DFT results

According to DFT (PBEsol), the neutral Si vacancy in α-cristobalite silica (24-atom simulation cell) has a net spin magnetisation per cell of 4 μ_B and a max. atomic spin moment m_s of 0.730 μ_B.
At the DFT (PBEsol) level, Au2SiPSb (Amm2) shows a mean density of states in a window of roughly ±0.4 eV centred on E_F of 0.389 states/eV per atom.